Calculated properties

Calculations on cubic HfW2(111) grown on rhombohedral La4Ti3O12(0001) with r2SCAN+rVV10 (remark: this method failed a lab check: work of separation) yield an ideal work of separation of 2.81 J m⁻².

Calculations on Sn(100) on a TaN-ended TaN(10−11) (tungsten carbide structure) substrate with r2SCAN+rVV10 yield an ideal work of separation of 2.01 J m⁻², a metal–substrate work of adhesion Wa (not exceeding 2σ_metal) of 1.19 J m⁻², a contact angle of 0 degrees and an interface spacing of 2.25 Å.

Calculations on hexagonal Li3As(0001) grown on tetragonal Ga2AsP(100) [zincblende (110)] with r2SCAN+rVV10 yield an ideal work of separation of 0.888 J m⁻², a closest atomic contact across the interface of 2.39 Å and an interface dipole Δ of -1.94 eV.

Calculations on monoclinic NbTe2(20-1) grown on face-centered cubic Au(111), fit 2 with r2SCAN+rVV10 yield an ideal work of separation of 0.921 J m⁻², a closest atomic contact across the interface of 2.77 Å and a ΔΦ (NbTe2 relative to Au) of -0.277 eV.

With r2SCAN+rVV10, we obtain for cubic TiW(100) [bcc (100)] grown on cubic HfN(100) an ideal work of separation of 5.04 J m⁻², a closest atomic contact across the interface of 2.14 Å and a ΔΦ (TiW relative to HfN) of 1.63 eV.

Calculations on rhombohedral TlBiS2(0001) grown on anticotunnite Cs2S(101) with r2SCAN+rVV10 yield an ideal work of separation of 0.523 J m⁻², a closest atomic contact across the interface of 2.66 Å and an interface dipole Δ of 1.77 eV.

With r2SCAN+rVV10, we obtain for orthorhombic perovskite BaTiO3(100) grown on tetragonal AlInP2(001) [zincblende (100)], fit 3 an ideal work of separation of 1.24 J m⁻², a closest atomic contact across the interface of 2.11 Å and an interface dipole Δ of 0.287 eV.

With r2SCAN+rVV10, we obtain for Cmcm CaAg(111) on Pmn21 Te2SO7(110) (remark: this method failed a lab check: work of separation) an ideal work of separation of 4.18 J m⁻².